Y8SiAs4S3 (space group R-3m) was studied in r2SCAN, where its Y 4d projected DOS at the Fermi level (states/eV per Y atom) equals 0.34, its Si 3p projected DOS at the Fermi level (states/eV per Si atom) equals 0.14, its As 4s projected DOS at the Fermi level (states/eV per As atom) equals 0.002, its As 4p projected DOS at the Fermi level (states/eV per As atom) equals 0.070 and its S 3p projected DOS at the Fermi level (states/eV per S atom) equals 0.043.

Within r2SCAN+U shifted to the HSE06 gap, monoclinic Y2CuFeO6 (space group P21/c, monoclinic) is found to have a long-wavelength refractive index of 2.70, a high-frequency dielectric constant of 7.31, an optical constant n at 589 nm of 3.85, an optical anisotropy Δn in the long-wavelength limit of 0.121, a birefringence at a wavelength of 589 nm of 1.137 and a threshold energy for direct absorption of 1 per micrometer of 1.87 eV.

cubic Sc6Co7Al16 (space group Fm-3m, cubic) was studied in r2SCAN, where its interband ε2 at 0.5 eV equals 50, its interband ε2 at 0.75 eV equals 69, its interband ε2 at 1 eV equals 34, its interband ε2 at 1.25 eV equals 29, its interband ε2 at 1.5 eV equals 18 and its interband ε2 at 2 eV equals 17.

orthorhombic Ba5P2OSe (space group Cmc21, orthorhombic) was studied in r2SCAN+rVV10, where its Vzz(O) equals 1.34 ×10²¹ V/m², its (Vxx − Vyy)/Vzz at the O site equals 0.83, its magnitude of CQ(O) equals 0.827 MHz, its highest O NQR frequency equals 0.225 MHz, its Vzz(Se) equals -1.77 ×10²¹ V/m² and its (Vxx − Vyy)/Vzz at the Se site equals 0.10.

Within r2SCAN+U+rVV10, trigonal KMnAsCl6 (space group P312, trigonal) is found to have a magnitude of CQ(Mn) of 1.89 MHz, a highest Mn NQR frequency of 0.567 MHz, a Vzz(As) of -0.027 ×10²¹ V/m², a (Vxx − Vyy)/Vzz at the As site of 0.45, a magnitude of CQ(As) of 0.199 MHz and a highest As NQR frequency of 0.103 MHz.

Within r2SCAN, rhombohedral Ca2Cu17 (space group R-3m, rhombohedral) is found to have a 3d-projected electron count per Cu site in the occupied bands of 9.8 and a mean energy of the filled copper 3d states measured from the Fermi level of -3.07 eV.

Within r2SCAN, NbSbO4 (space group P-1) is found to have a 4d-projected electron count per Nb site in the occupied bands of 2.5, a Nb 4d-band center vs. VBM (occupied states) of -4.33 eV, a 5s-projected electron count per Sb site in the occupied bands of 1.6, a Sb 5s-band center vs. VBM (occupied states) of -5.99 eV, a 5p-projected electron count per Sb site in the occupied bands of 1.4 and a Sb 5p-band center vs. VBM (occupied states) of -3.87 eV.

Recoil-free γ-ray resonance absorption by osmium-189 in tetragonal Sc4OsCd3 (space group P4/mmm, tetragonal) was studied in r2SCAN, where its Os Mössbauer isomer shift with respect to the ¹⁸⁹Ir source equals -1.07 mm/s.

Within r2SCAN+rVV10, SrZr2Se4 (space group Cmcm) is found to have a reflectance at 450 nm of 29 %, a reflectance at 550 nm of 28 %, a reflectance at 633 nm of 29 % and a reflectance at 650 nm of 29 %.

Within r2SCAN+rVV10, monoclinic PbAmI4 (space group C2/m, monoclinic) is found to have an average Bader charge of Pb of 0.99 e, an average Bader charge of Am of 1.40 e and an average Bader charge of I of -0.60 e.

orthorhombic Gd3MnB7 (space group Cmcm, orthorhombic) was studied in r2SCAN, where its Gd 5d projected DOS at the Fermi level (states/eV per Gd atom) equals 0.39, its Gd 4f projected DOS at the Fermi level (states/eV per Gd atom) equals 0.024, its Mn 3d projected DOS at the Fermi level (states/eV per Mn atom) equals 0.84 and its B 2p projected DOS at the Fermi level (states/eV per B atom) equals 0.090.

Within r2SCAN+rVV10, monoclinic HfI4 (space group C2/c, monoclinic) is found to have a heat of formation of -1.02 eV/atom. When HfI4 (C2/c) is measured, the formation enthalpy is -493.7 kJ/mol (298.15 K).

monoclinic Mg4AgIn7 (space group C2/m, monoclinic) was studied in r2SCAN, where its reflectance at 450 nm equals 88 %, its reflectance at 550 nm equals 87 %, its reflectance at 633 nm equals 86 % and its reflectance at 650 nm equals 85 %.

The 119Sn Mössbauer spectrum of ZnGa2Sn2 (space group P4/mbm) was studied in r2SCAN, where its Sn IS vs. CaSnO3 or SnO2 equals 2.59 mm/s, its QS(Sn) equals 0.50 mm/s, its Vzz(Sn) equals -6.09 ×10²¹ V/m² and its (Vxx − Vyy)/Vzz at the Sn site equals 0.01.

Within r2SCAN, orthorhombic Pr11Ni4In9 (space group Cmmm, orthorhombic) is found to have a ⟨V_Bader⟩(Pr) of 23.5 Å^3, a ⟨V_Bader⟩(Ni) of 21.3 Å^3 and a ⟨V_Bader⟩(In) of 32.1 Å^3.

Within r2SCAN, trigonal Cu2Al3 (space group P-3m1, trigonal) is found to have an elastic stiffness C11 of 216 GPa, an elastic stiffness C12 of 88.2 GPa, an elastic stiffness C13 of 47.4 GPa, an elastic stiffness C33 of 264 GPa, an elastic stiffness C44 of 62.1 GPa and an elastic stiffness C14 of -25.7 GPa.

Within r2SCAN+rVV10, orthorhombic Ca3GaSb3 (space group Cmce, orthorhombic) is found to have an electron density-of-states effective mass of 0.40 m0, a conduction-band effective DOS at 300 K of 6.4e+18 cm⁻³, an energy distance from the lowest conduction band to the next of 0.32 eV, a hole effective mass of 0.41 m0, a valence-band density-of-states effective mass of 0.53 m0 and a VB effective density of states at 300 K of 9.6e+18 cm⁻³.

Co2P2O7 (space group P-1) was studied in r2SCAN+U, where its energy above the hull (EAH) equals 8 meV per atom and its density ρ equals 4.07 g/cc.

tetragonal La2Mn2O3Se2 (space group I4/mmm, tetragonal) was studied in r2SCAN, where its B/G equals 1.86, its longitudinal sound velocity vL equals 4.84 km/s, its shear-wave speed cs equals 2.71 km/s, its average speed of sound equals 3.01 km/s, its Debye temperature equals 343 K and its minimum lattice contribution to the thermal conductivity equals 0.83 W m-1 K-1.

tetragonal Rh5Pd (space group P4/mmm, tetragonal) was studied in r2SCAN, where its colour parameter L* equals 92, its CIE 1976 a* coordinate equals 1, its CIELAB yellow-blue coordinate b* equals 3 and its C* equals 3.

cubic BaAuGe (space group P213, cubic) was studied in r2SCAN, where its elastic stiffness C11 equals 75.3 GPa, its elastic stiffness C12 equals 47.0 GPa and its elastic stiffness C44 equals 25.8 GPa.

Within r2SCAN+U, monoclinic Ba3Sn2VO9 (space group C2/m, monoclinic) is found to have a largest spin magnetic moment in an atom-centered sphere of 0.81 Bohr magnetons.

Within r2SCAN+U+rVV10, orthorhombic CrOF (space group Cmcm, orthorhombic) is found to have an effective electron mass in the a direction of 0.58 m0, an effective electron mass in the c direction of 6.7 m0 and an electron effective mass along b of 17 m0.

WMoRh (space group I4mm) was studied in r2SCAN, where its unscreened Drude plasma frequency ħω_p equals 6.10 eV, its smallest principal Drude plasma energy ħω_p equals 5.57 eV, its localised surface plasmon Q factor (−ε1/ε2) for 633 nm light equals 0.03, its solar-weighted absorptance of an optically thick sample equals 34 %, its visible light transmittance of a 10 nm film equals 11 % and its hyperbolic bandwidth equals 0.00 eV.